Simulation summary

Task: estimate the transition-state theory on r2SCAN+rVV10 result for the reaction Mo(CO)6 → Mo(CO)5* + CO* at a full inhibitor layer of acetylacetone (enol) (bound by Hacac → C5H7O2* + ½ H2; 2.7 per nm²) on bare tungsten(110) (surface cell area 1.48 nm², p = 10 Pa) (remark: not checked against measurements; from a constrained structure, not a true saddle; other bonds change too; the inhibitors move aside, over an unknown barrier; the product can fall back, so it assumes a further step that takes 1 s; the top may be a constrained point on the way into the layer; with estimated vibrations).
Answer: log10 of the net rate per site in s⁻¹ at 150 °C, for this reaction in the absence of competing ones -17.8, log10 of the net rate per site in s⁻¹ at 250 °C, for this reaction in the absence of competing ones -15.1 and log10 of the net rate per site in s⁻¹ at 350 °C, for this reaction in the absence of competing ones -14.9

Q: What does transition-state theory on HSE06-D3(BJ)//r2SCAN+rVV10 give for the reaction Ru(PhEt)(Et-chd) → Ru(PhEt)* + Et-chd (Ru(PhEt)(Et-chd) = (1-ethyl-1,4-cyclohexadiene)(ethylbenzene)ruthenium) on a-HfO2 (6.7 OH/nm²) (surface cell area 1.19 nm², p = 10 Pa) (remark: r2SCAN+rVV10 missed its lab check on sticking probabilities; a higher saddle may lie on the way; a lower path may exist; a structure isn't fully relaxed; crowded by its periodic images; one patch of a glass that a learned potential made; the saddle may be that of another motion; with estimated vibrations)?
A: The log10 of the net rate per site in s⁻¹ at 150 °C, for this reaction in the absence of competing ones is -18.0, the log10 of the net rate per site in s⁻¹ at 250 °C, for this reaction in the absence of competing ones is -12.5, the log10 of the net rate per site in s⁻¹ at 350 °C, for this reaction in the absence of competing ones is -10.7 and the log10 of the net rate per site in s⁻¹ at 450 °C, for this reaction in the absence of competing ones is -9.6.

Task: estimate the transition-state theory on optB88-vdW//r2SCAN+rVV10 result for the reaction O-H* + Hf(MeCp)2Me2 → O-Hf(MeCp)Me2* + MeCpH (Hf(MeCp)2Me2 = dimethylbis(methylcyclopentadienyl)hafnium) on a-TiO2 (4.1 OH/nm²) (surface cell area 1.46 nm², p = 10 Pa) (remark: r2SCAN+rVV10 missed its lab check on sticking probabilities; an upper limit; one patch of a glass that a learned potential made; with estimated vibrations).
Answer: log10 of the net rate per site in s⁻¹ at 150 °C, for this reaction in the absence of competing ones 0.0, log10 of the net rate per site in s⁻¹ at 250 °C, for this reaction in the absence of competing ones 0.8, log10 of the net rate per site in s⁻¹ at 350 °C, for this reaction in the absence of competing ones 0.3 and log10 of the net rate per site in s⁻¹ at 450 °C, for this reaction in the absence of competing ones -0.1

Task: estimate the transition-state theory on rev-vdW-DF2//r2SCAN+rVV10 result for the reaction O-H* + Zr(NMe2)4 → O-Zr(NMe2)3* + HNMe2 (Zr(NMe2)4 = tetrakis(dimethylamido)zirconium) at a full inhibitor layer of bis(dimethylamino)dimethylsilane (bound by SiMe2(NMe2)2 + H* → SiC4H12N* + C2H7N; 2.1 per nm²), less one molecule per cell, on a-SiO2 (4.1 OH/nm²) (surface cell area 1.45 nm², p = 10 Pa) (remark: not checked against measurements; an upper limit; one patch of a glass that a learned potential made; the reference layer relaxed to a lower form; the slab has a lower form; with estimated vibrations).
Answer: log10 of the net rate per site in s⁻¹ at 150 °C, for this reaction in the absence of competing ones 4.2, log10 of the net rate per site in s⁻¹ at 250 °C, for this reaction in the absence of competing ones 4.1 and log10 of the net rate per site in s⁻¹ at 350 °C, for this reaction in the absence of competing ones 4.1

Q: What does transition-state theory on ωB97M-V//r2SCAN+rVV10 give for the reaction C6H4N3* + H* → benzotriazole at a full inhibitor layer of benzotriazole (bound by benzotriazole + NH2* → C6H4N3* + NH3; 3.4 per nm²) on amorphous Si3N4 with surface densities of 4.3 NH2 and 4.3 NH per nm² (surface cell area 1.16 nm²) (remark: r2SCAN+rVV10 missed its lab check on layers' densities and losses; its edge-sharing tetrahedra may be unusually reactive; one patch of a glass that a learned potential made; the loss may only thin the layer; the products lie above the transition state; the saddle may be that of another motion; the slab has a lower form)?
A: The log10 of the net rate per site in s⁻¹ at 150 °C, for this reaction in the absence of competing ones is -30.6, the log10 of the net rate per site in s⁻¹ at 250 °C, for this reaction in the absence of competing ones is -21.4, the log10 of the net rate per site in s⁻¹ at 350 °C, for this reaction in the absence of competing ones is -15.2 and the log10 of the net rate per site in s⁻¹ at 450 °C, for this reaction in the absence of competing ones is -10.8.

Task: estimate the transition-state theory on optB88-vdW//r2SCAN+rVV10 result for the reaction Hf(NEtMe)4 → C12H31HfN4* + H* (by C-H scission; Hf(NEtMe)4 = tetrakis(ethylmethylamido)hafnium) at a full inhibitor layer of bis(dimethylamino)dimethylsilane (bound by SiMe2(NMe2)2 → SiC6H17N2* + ½ H2; 1.9 per nm²), less one molecule per cell, on bare ruthenium(0001) (surface cell area 1.57 nm², p = 10 Pa) (remark: not checked against measurements; assumes that the H is carried off; with estimated vibrations).
Answer: log10 of the net rate per site in s⁻¹ at 150 °C, for this reaction in the absence of competing ones 1.1, log10 of the net rate per site in s⁻¹ at 250 °C, for this reaction in the absence of competing ones 0.5 and log10 of the net rate per site in s⁻¹ at 350 °C, for this reaction in the absence of competing ones -0.7

Q: What does transition-state theory on r2SCAN+rVV10 give for the reaction Hf(OiPr)4 → C12H27HfO4* + H* (by C-H scission, with the H going to the surface's N; Hf(OiPr)4 = tetraisopropoxohafnium) on bare TiN(100) (1.78 nm² cell, gas at 10 Pa) (remark: this method missed its lab check on sticking probabilities; the product can fall back, so it assumes a further step that takes 1 s)?
A: The log10 of the net rate per site in s⁻¹ at 150 °C, for this reaction in the absence of competing ones is -12.8, the log10 of the net rate per site in s⁻¹ at 250 °C, for this reaction in the absence of competing ones is -10.4, the log10 of the net rate per site in s⁻¹ at 350 °C, for this reaction in the absence of competing ones is -8.8 and the log10 of the net rate per site in s⁻¹ at 450 °C, for this reaction in the absence of competing ones is -7.7.

Q: What does transition-state theory on r2SCAN+rVV10 give for the reaction Ru(tmm)(CO)3 → Ru(tmm)(CO)2* + CO* (Ru(tmm)(CO)3 = tricarbonyl(trimethylenemethane)ruthenium) at a full inhibitor layer of bis(dimethylamino)dimethylsilane (bound by SiMe2(NMe2)2 → SiC6H17N2* + ½ H2; 2.0 per nm²), less one molecule per cell, on bare molybdenum(110) (surface cell area 1.54 nm², p = 10 Pa) (remark: not checked against measurements; an unconfirmed saddle; the inhibitors move aside, over an unknown barrier; the product can fall back, so it assumes a further step that takes 1 s; with estimated vibrations)?
A: The log10 of the net rate per site in s⁻¹ at 150 °C, for this reaction in the absence of competing ones is -4.4, the log10 of the net rate per site in s⁻¹ at 250 °C, for this reaction in the absence of competing ones is -3.5 and the log10 of the net rate per site in s⁻¹ at 350 °C, for this reaction in the absence of competing ones is -2.9.

Q: What does transition-state theory on rev-vdW-DF2//r2SCAN+rVV10 give for the reaction [C2H3O2]* + MoO2Br2 → Br* + [C2H3O2]MoO2Br* at a full inhibitor layer of acetic acid (bound by AcOH + OH* → C2H3O2* + H2O; 5.4 per nm²) on a-Al2O3 (7.2 OH/nm²) (surface cell area 1.11 nm², p = 10 Pa) (remark: not checked against measurements; a chelated product may be lower; from a constrained structure, not a true saddle; includes a rearrangement of the surface; one patch of a glass that a learned potential made; other bonds change too; the product can fall back, so it assumes a further step that takes 1 s; the reference layer relaxed to a lower form; the slab has a lower form; with estimated vibrations)?
A: The log10 of the net rate per site in s⁻¹ at 250 °C, for this reaction in the absence of competing ones is -18.1, the log10 of the net rate per site in s⁻¹ at 400 °C, for this reaction in the absence of competing ones is -17.2 and the log10 of the net rate per site in s⁻¹ at 550 °C, for this reaction in the absence of competing ones is -16.5.

Q: What does transition-state theory on rev-vdW-DF2//r2SCAN+rVV10 give for the reaction O-H* + Ru(dmpd)2 → O-Ru(dmpd)* + Hdmpd (Ru(dmpd)2 = bis(2,4-dimethylpentadienyl)ruthenium) on amorphous MoO3 with 4.1 OH per nm² (a model of molybdenum's native oxide) (1.46 nm² cell, gas at 10 Pa) (remark: this method missed its lab check on sticking probabilities; a structure isn't fully relaxed; an upper limit; from a constrained structure, not a true saddle; includes a surface proton's move; its electronic state is in doubt; one patch of a glass that a learned potential made; with estimated vibrations)?
A: The log10 of the net rate per site in s⁻¹ at 150 °C, for this reaction in the absence of competing ones is -6.3, the log10 of the net rate per site in s⁻¹ at 250 °C, for this reaction in the absence of competing ones is -6.1, the log10 of the net rate per site in s⁻¹ at 350 °C, for this reaction in the absence of competing ones is -5.9 and the log10 of the net rate per site in s⁻¹ at 450 °C, for this reaction in the absence of competing ones is -5.8.

Q: What does transition-state theory on rev-vdW-DF2//r2SCAN+rVV10 give for the reaction HfCl4 → HfCl3* + Cl* at a full inhibitor layer of ethanol (bound by EtOH → C2H5O* + ½ H2; 5.4 per nm²) on bare cobalt(0001) (surface cell area 1.47 nm², p = 10 Pa) (remark: not checked against measurements; from a constrained structure, not a true saddle; the inhibitors move aside, over an unknown barrier; the product can fall back, so it assumes a further step that takes 1 s; the top may be a constrained point on the way into the layer; with estimated vibrations)?
A: The log10 of the net rate per site in s⁻¹ at 150 °C, for this reaction in the absence of competing ones is -7.8, the log10 of the net rate per site in s⁻¹ at 250 °C, for this reaction in the absence of competing ones is -8.7 and the log10 of the net rate per site in s⁻¹ at 350 °C, for this reaction in the absence of competing ones is -9.3.

Q: What does transition-state theory on rev-vdW-DF2//r2SCAN+rVV10 give for the reaction Ru(EtCp)2 → C14H17Ru* + H* (by C-H scission; Ru(EtCp)2 = bis(ethylcyclopentadienyl)ruthenium) at a full inhibitor layer of hexafluoroacetylacetone (enol) (bound by Hhfac → C5HO2F6* + ½ H2; 2.7 per nm²), less one molecule per cell, on bare copper(111) (surface cell area 1.48 nm², p = 10 Pa) (remark: not checked against measurements; an unconfirmed saddle; assumes that the H is carried off; the inhibitors move aside, over an unknown barrier; with estimated vibrations)?
A: The log10 of the net rate per site in s⁻¹ at 150 °C, for this reaction in the absence of competing ones is -7.5, the log10 of the net rate per site in s⁻¹ at 250 °C, for this reaction in the absence of competing ones is -6.2 and the log10 of the net rate per site in s⁻¹ at 350 °C, for this reaction in the absence of competing ones is -5.2.

Task: estimate the transition-state theory on optB88-vdW//r2SCAN+rVV10 result for the reaction SiMe3(NMe2) → SiC5H15N(H)* (in which the surface's O-H bond parts, with what it took from the surface in brackets; SiMe3(NMe2) = (dimethylamino)trimethylsilane) on a-Ta2O5 (4.7 OH/nm²) (surface cell area 1.27 nm², p = 10 Pa) (remark: r2SCAN+rVV10 missed its lab check on sticking probabilities; no saddle was found; one patch of a glass that a learned potential made; the product can fall back, so it assumes a further step that takes 1 s; the slab has a lower form).
Answer: log10 of the net rate per site in s⁻¹ at 150 °C, for this reaction in the absence of competing ones 3.2, log10 of the net rate per site in s⁻¹ at 250 °C, for this reaction in the absence of competing ones -0.1, log10 of the net rate per site in s⁻¹ at 350 °C, for this reaction in the absence of competing ones -2.4 and log10 of the net rate per site in s⁻¹ at 450 °C, for this reaction in the absence of competing ones -4.0